Computed values

* Ag₂TeCl₆ (space group R-3, No. 148), biaxially strained by +0.5% in the (11-20) plane: PET-OMAD-S+D3(BJ) (machine-learned potential) E_strained − E_unstrained 0.118 meV atom⁻¹, average in-plane stress (tensile positive) 0.154 GPa
* Hg3Zn3Se4Te2 (space group Cm), -0.8% biaxial strain in the (100) plane: PET-MAD-S 1.6+D3(BJ) (machine-learned potential) E_strained − E_unstrained 0.836 meV atom⁻¹, average in-plane stress (tensile positive) -0.591 GPa
* β-silicon nitride, -1.6% uniaxial strain parallel to [0001]: PET-OMat-S (machine-learned potential) E_strained − E_unstrained 4.064 meV atom⁻¹, applied uniaxial stress (σ > 0 for tension) -7.798 GPa
* NbWRuNi5 (space group Pmm2), -1% biaxial strain in the (001) plane: PET-OMat-S (machine-learned potential) E_strained − E_unstrained 2.181 meV atom⁻¹, average in-plane stress (tensile positive) -2.797 GPa
* Mg₂RuH₆ (space group Fm-3m, No. 225), +2% [111] uniaxial strain, lateral dimensions fixed: MACE-MPA-0 (machine-learned potential) E_strained − E_unstrained 1.598 meV atom⁻¹, applied uniaxial stress (σ > 0 for tension) 3.066 GPa
* pyrite palladium diselenide, +2% uniaxial strain parallel to [010]: LDA+SOC E_strained − E_unstrained 0.588 meV atom⁻¹, applied uniaxial stress (σ > 0 for tension) 0.884 GPa
* NaZn₄As₃ (space group R-3m, No. 166), -1.6% uniaxial strain parallel to [11-20]: PET-OMat-S (machine-learned potential) E_strained − E_unstrained 1.225 meV atom⁻¹, applied uniaxial stress (σ > 0 for tension) -1.225 GPa
* ordered Mo₀.₇₅W₀.₂₅Te₂ (space group Imm2, No. 44), -2.4% [100] uniaxial strain, lateral dimensions fixed: LDA E_strained − E_unstrained 6.731 meV atom⁻¹, applied uniaxial stress (σ > 0 for tension) -3.821 GPa
* Ba₂HfO₄ (space group I4/mmm, No. 139), biaxially strained by -1% in the (110) plane: GGA-PBEsol E_strained − E_unstrained 2.567 meV atom⁻¹, average in-plane stress (tensile positive) -2.377 GPa
* Bi₂TeI (space group R-3m, No. 166), biaxially strained by -2.4% in the (0001) plane: SevenNet-l3i5+D3(BJ) (machine-learned potential) E_strained − E_unstrained 5.212 meV atom⁻¹, average in-plane stress (tensile positive) -0.965 GPa
* theta-tantalum mononitride, (10-10) in-plane biaxial strain of -3.6%, no out-of-plane cell relaxation: MACE-MPA-0 (machine-learned potential) E_strained − E_unstrained 97.78 meV atom⁻¹, average in-plane stress (tensile positive) -44.34 GPa
* BiTeS (space group C2/m, No. 12), biaxially strained by -2% in the (001) plane: PET-OMAD-S (machine-learned potential) E_strained − E_unstrained 4.292 meV atom⁻¹, average in-plane stress (tensile positive) -1.179 GPa
* Co4RhNiAl6 (space group Imm2), -0.5% uniaxial strain along [001]: r²SCAN (remark: doubtful) E_strained − E_unstrained 0.307 meV atom⁻¹, applied uniaxial stress (σ > 0 for tension) -1.356 GPa
* SrCuInS₃ (space group Cmcm, No. 63), -1% uniaxial strain parallel to [001]: MACE-MPA-0+D3(BJ) (machine-learned potential) E_strained − E_unstrained 0.486 meV atom⁻¹, applied uniaxial stress (σ > 0 for tension) -0.779 GPa
* Zr2Sn3Se10 (space group C2/m), +1.6% uniaxial strain along [010]: rev-vdW-DF2 E_strained − E_unstrained 1.877 meV atom⁻¹, applied uniaxial stress (σ > 0 for tension) 1.429 GPa
* Mg₄Zn₄S₇Se (space group P3m1, No. 156), biaxially strained by +1.5% in the (10-10) plane: GGA-PBEsol E_strained − E_unstrained 3.010 meV atom⁻¹, average in-plane stress (tensile positive) 1.570 GPa
* Ga₅AlP₂As₄ (space group Pmm2, No. 25), sheared by +1.8% between the [010] and [001] axes: GFN1-xTB (tight binding) E_strained − E_unstrained 0.784 meV atom⁻¹, shear stress component 0.662 GPa
* Ag3AsO4 (space group R3c), -1% uniaxial strain along [11-20]: MACE-MPA-0 (machine-learned potential) E_strained − E_unstrained 0.136 meV atom⁻¹, applied uniaxial stress (σ > 0 for tension) -0.268 GPa
* Sr₃SnTe₄ (space group Pmm2, No. 25), -1% uniaxial strain parallel to [001]: r²SCAN E_strained − E_unstrained 0.496 meV atom⁻¹, applied uniaxial stress (σ > 0 for tension) -0.415 GPa
* NbNiGe (space group Pnma, No. 62), biaxially strained by -2% in the (001) plane: PET-MAD-S 1.6 (machine-learned potential) E_strained − E_unstrained 10.68 meV atom⁻¹, average in-plane stress (tensile positive) -6.231 GPa
* ordered Sc₀.₇₅In₀.₂₅N (space group Pm-3m, No. 221), (001) in-plane biaxial strain of +2%, no out-of-plane cell relaxation: GGA-PBEsol E_strained − E_unstrained 12.71 meV atom⁻¹, average in-plane stress (tensile positive) 8.605 GPa
* β-tin(II) sulfide (space group Cmcm, No. 63), biaxially strained by -2% in the (010) plane: optB88-vdW E_strained − E_unstrained 7.759 meV atom⁻¹, average in-plane stress (tensile positive) -2.483 GPa
* In₆N₄PAs (space group P3m1, No. 156), biaxially strained by +2% in the (0001) plane: GGA-PBEsol (remark: doubtful) E_strained − E_unstrained 7.330 meV atom⁻¹
* InGaB₂As₄ (space group P1, No. 1), biaxially strained by +1.5% in the (001) plane: GGA-PBEsol E_strained − E_unstrained 3.810 meV atom⁻¹, average in-plane stress (tensile positive) 2.131 GPa
* KAlSiO₄ (space group I-4, No. 82), (001) in-plane biaxial strain of -1.5%, no out-of-plane cell relaxation: PET-MAD-S 1.6 (machine-learned potential) E_strained − E_unstrained 3.269 meV atom⁻¹, average in-plane stress (tensile positive) -2.349 GPa
* Ga5Al2As5Sb2 (space group R3m), +1.5% uniaxial strain along [0001]: r²SCAN E_strained − E_unstrained 2.109 meV atom⁻¹, applied uniaxial stress (σ > 0 for tension) 1.875 GPa
* Hf₅TaAg₂ (space group P-4m2, No. 115), +1.2% uniaxial strain parallel to [001]: PET-MAD-S 1.6 (machine-learned potential) E_strained − E_unstrained 1.751 meV atom⁻¹, applied uniaxial stress (σ > 0 for tension) 2.374 GPa
* gray arsenic, -2% uniaxial strain parallel to [1-100]: vdW-DF3-opt2 E_strained − E_unstrained 2.517 meV atom⁻¹, applied uniaxial stress (σ > 0 for tension) -1.845 GPa
* Cd4HgTe2Se3 (space group Cm), +3% biaxial strain in the (100) plane: r²SCAN E_strained − E_unstrained 12.14 meV atom⁻¹, average in-plane stress (tensile positive) 2.110 GPa
* La₃Ga₅SnO₁₄ (space group P321, No. 150), biaxially strained by -3% in the (0001) plane: PET-OMAD-S (machine-learned potential) E_strained − E_unstrained 15.41 meV atom⁻¹, average in-plane stress (tensile positive) -6.296 GPa
* GaAl₃P₂Sb₂ (space group Cm, No. 8), biaxially strained by +1% in the (001) plane: GGA-PBEsol E_strained − E_unstrained 1.794 meV atom⁻¹, average in-plane stress (tensile positive) 1.166 GPa
* ZrMoWO₈ (space group Cm, No. 8), +0.75% uniaxial strain parallel to [010]: SevenNet-0 (machine-learned potential) E_strained − E_unstrained 0.187 meV atom⁻¹, applied uniaxial stress (σ > 0 for tension) 0.479 GPa